When a Si dangling bond back-bonded to three Si atoms near the Al2O3/Si(001) interface (0.9 Å into the Si from interface 1, the upper (001) face of Si against Al2O3, total charge 0, reaction: Si-H + H2O → Si-OH + H2) is calculated with r²SCAN + harmonic transition-state theory (remark: one path at one site in one model; a route with other bond changes is lower; only H's modes are counted; no tunnelling; not checked against measurements), the hydrogen/deuterium rate ratio of the forward reaction at 125 °C is 4.4, the hydrogen/deuterium rate ratio of the forward reaction at 400 °C is 2.6, the reverse H/D kinetic isotope effect at 125 °C is 2.3 and the reverse H/D kinetic isotope effect at 400 °C is 2.1.